First-principles data

Compound, Symmetry, System, Functional, Volume per atom [Å³ per atom]
TaWO4, "P-42_1m, No. 113", -3% uniaxial strain along [100], GGA-PBEsol, 11.3